compound & space group & theory & density [g/cc] & energy above the convex hull of competing phases [meV atom⁻¹] & atomization energy per atom [eV per atom] \\
\hline
CuCo2ScO6 & R3 & r2SCAN+rVV10 & 5.67 & 47 & 5.34 \\